Calculated properties

orthorhombic Co1 Cr1 Rb2 Se4 (Fddd, #70) | r2SCAN+rVV10 | quadrupole coupling size (Co): 64.2 MHz | highest NQR line (Co): 12.9 MHz | field gradient Vzz (Cr): 2.17 ×10²¹ V/m² | field gradient's asymmetry (Cr): 0.43 | quadrupole coupling size (Cr): 7.87 MHz | highest NQR line (Cr): 4.05 MHz